compound	system	functional	remark	thermodynamically stable charge state for EF at the GaN valence band maximum [e]	lowest-energy charge state with the Fermi level at the GaN CBM [e]
C on Ga's site with added H near the interface of Si3N4 on the polar faces of GaN	depth 0.5 Å in the GaN, Ga-polar (0001) face against Si3N4, interface 1	r2SCAN meta-GGA	one site in one model; shallow levels aren't counted; includes a wider rearrangement of the stack	2	0.00
Ga_Si near the SiO2/GaN polar-face interfaces	interface 2, GaN (000-1) (N face)/amorphous SiO2, d = 5.7 Å into the SiO2, site bonded to 4 O atoms	HISS	one site in one model; shallow levels aren't counted	0.00	-1